Calculated properties

| Formula | Case | Theory | Distance between the palladium solute and its closest ruthenium neighbor [Å] | q_Bader of the Pd solute [e] | Volume of the Voronoi polyhedron around the Pd solute [Å³] |
|---|---|---|---|---|---|
| Pd at the (11-22)[1-100] symmetric tilt grain boundary in hcp Ru | most stable site, one solute atom per 0.95 nm² | r²SCAN | 2.65 | -0.29 | 14.6 |